Simulation summary

Compound; Space group; System; Theory; Remark; Result
hydroxylated m-ZrO2(001), OH_br density = 7.5 nm⁻² (br = bridging); -; reaction O-H* + MoO2Cl2 → O-MoO2Cl* + HCl (first ligand exchange), surface supercell of 1.07 nm²; transition-state theory on RPBE//r2SCAN+rVV10; r2SCAN+rVV10 missed its lab check on barriers; "log10 of the gas-surface reaction rate in s⁻¹ per free site at a reactant gas pressure of 1 Torr and 400 °C -7.1; log10 of the rate constant in s⁻¹ from the adsorbed state at 100 °C -2.6; log10 of the rate constant in s⁻¹ from the adsorbed state at 200 °C 0.9; log10 of the rate constant in s⁻¹ from the adsorbed state at 300 °C 3.3; log10 of the rate constant in s⁻¹ from the adsorbed state at 400 °C 4.9"
RuCl adsorbed on Ru(0001) precovered with 11.8 O per nm²; -; 1.02 nm² cell; optB88-vdW//rev-vdW-DF2; the same calculation in rev-vdW-DF2 missed its lab check on clean surfaces; "formation energy referenced to solid Ru and gas-phase HCl and H2 0.68 eV; weakening of adsorption relative to the clean surface (positive if weaker) 1.08 eV"
α-magnesium; -; structure optimized with r2SCAN; PBEsol + Boltzmann transport with a constant mean free path; "the same calculation in r2SCAN missed its lab check; a component's sign depends on the scattering that is assumed"; "295 K ordinary Hall coeff. (low field, B along a, − for electrons, + for holes) -0.382 ×10⁻¹⁰ m³/C; normal Hall coefficient at 295 K in a weak magnetic field parallel to c (negative for n-type conduction) -0.205 ×10⁻¹⁰ m³/C; directional mean of the ordinary Hall coefficient for ωcτ ≪ 1 at 295 K (RH < 0 for electrons) -0.323 ×10⁻¹⁰ m³/C"
silicon; Fd-3m; Si PKA, E_PKA = 14.3 eV, one run, T = 0 K, 144 atoms, CN = 4 (Si), initial velocity along [0.77 -1 0.16], 43° off the PKA→bonded neighbor vector, impact parameter b = 0.7 Å to Si 3.8 Å ahead; r2SCAN molecular dynamics; from the last frame, without relaxing; "number of silicon vacancies remaining 1; final N_int + N_off-site + N_antisite 1; number of same-species replacements 1; final PKA displacement 4.7 Å"